crystal	case	method	remark	arithmetic mean of the F-Al ICOHP over added F atoms bonded to 2 Al [eV]	mean F-Al bond order (ICOBI) for added F bonded to 2 Al
F-substituted (4.3 N per nm², 3 F per N removed) AlN(10-10) with one F atop each top Al and one H atop each top N	lateral cell area of 0.93 nm²	r2SCAN+rVV10	a rebuilt layer, which a real surface needn't reach; from a provisional projection	-5.07	0.37